Simulation summary

Crystal; Symmetry; Case; Theory; Remark; Result
MgZnSe2; R3m, No. 160; -; RPBE; -; harmonic mean of the directional hole effective masses 0.343 m_0
PbMgSSe; P3m1, No. 156; -; DFT-PBEsol; -; harmonic mean of the directional hole effective masses 0.588 m_0
Zr3TiO8; I-42m, No. 121; +0.75% biaxial strain in the (001) plane; DFT-PBE; doubtful; harmonic mean of the directional hole effective masses 1.737 m_0
bismuth trichloride; -; free-standing 2D crystal; DFT-PBEsol; -; harmonic mean of the directional hole effective masses 8.839 m_0
InNbC2; P63mc, No. 186; -; GLLB-SC; -; harmonic mean of the directional hole effective masses 0.679 m_0
Pb2TiSnO6; Fm-3m, No. 225; +2% uniaxial strain along [110], other dimensions held; DFT-PBE; doubtful; harmonic mean of the directional hole effective masses 1.914 m_0
LaSiGeNbO8; I-4m2; -; DFT (LDA); -; harmonic mean of the directional hole effective masses 1.181 m_0
ZrSiC2; P63mc, No. 186; -; DFT-PBE; -; harmonic mean of the directional hole effective masses 0.692 m_0
Mg2CdZnO4; P4mm, No. 99; -; DFT-PBE; -; "harmonic mean of the directional hole effective masses 0.727 m_0; Voigt–Reuss–Hill shear modulus 51.15 GPa; Young's modulus (Voigt–Reuss–Hill average) 135.1 GPa; C11 258.6 GPa; C12 76.25 GPa; C13 111.8 GPa"
Al4Se3S; P3m1, No. 156; -; revPBE+D3(BJ); -; harmonic mean of the directional hole effective masses 0.428 m_0
CdZn3O4; Cm; -; DFT-PBE; -; harmonic mean of the directional hole effective masses 0.231 m_0
ZrSnS3Se; P3m1, No. 156; +0.75% biaxial strain in the (0001) plane; r2SCAN+D3(BJ); -; "harmonic mean of the directional hole effective masses 0.351 m_0; strain energy per atom 1.226 meV atom⁻¹; average in-plane stress (tensile positive) 1.143 GPa"
SnSi7C8; P3m1; +4.5% shear strain between [11-20] and [0001]; DFT-PBE; -; "harmonic mean of the directional hole effective masses 0.649 m_0; strain energy per atom 9.344 meV atom⁻¹; shear stress τ 5.928 GPa"
defect chalcopyrite CdAl2Te4; -; +1.5% biaxial strain in the (001) plane; RPBE+D3; -; harmonic mean of the directional hole effective masses 0.306 m_0
SnSSe; C2/m, No. 12; -; DFT (LDA); -; harmonic mean of the directional hole effective masses 0.461 m_0
Y2CdSe4; Fd-3m, No. 227; at 1 GPa; DFT (LDA); -; harmonic mean of the directional hole effective masses 0.286 m_0